Simulation summary

strontium yttrium gold sulfide SrYAuS3 (C2/m, monoclinic)
functional: DFT (PBEsol)
remark: without LO-TO splitting
top optical phonon: 288 cm⁻¹

barium silver gallium selenide BaAg2GaSe4 (I-42m, tetragonal)
functional: HSE06 hybrid DFT
remark: without LO-TO splitting
top optical phonon: 241 cm⁻¹

intermetallic Mg5NiIn (P4/mmm, tetragonal)
functional: DFT (PBEsol)
remark: without LO-TO splitting
top optical phonon: 281 cm⁻¹

Ca2V2S3O3 (Fmm2, orthorhombic)
functional: PET-OMat-S (machine-learned potential)
remark: not the ground state; doubtful: it relaxed to a cell whose proportions differ from the given one's by over 8%; without LO-TO splitting
top optical phonon: 791 cm⁻¹